First-principles data

| Formula | Symmetry | Case | Method | Remark | Hf-177 isotropic HFCC [MHz] | ¹⁷⁷Hf anisotropic hyperfine parameter b (A∥ = a + 2b) [MHz] |
|---|---|---|---|---|---|---|
| HfO2 | Pca21 | Mg on Hf's site next to Ta on Hf's site, charge -2, spin 1/2, about C1 symmetry, nucleus: Hf with 7 O at 2.05 to 2.25 Å, 3.56 Å from the atom with the most spin | r2SCAN on HSE06 geometries | hardly checked against measurements for such a metal; the electron may be partly the host's own; the isotropic part lacks core polarization | 7.55 | -0.25 |